DFT results

[HSE03] Ga2MnCr3 (space group P4mm, #99) (remark: without LO-TO splitting): top zone-centre optical mode = 425 cm⁻¹
[MACE-MPA-0 (machine-learned potential)] Ag2Sb2Se3S3 (space group Cm) (remark: doubtful: the cell and its end members may not have kept one structure): mixing enthalpy with respect to Cmcm AgSbSe3 and Cmcm AgSbS3 = 9.987 meV per atom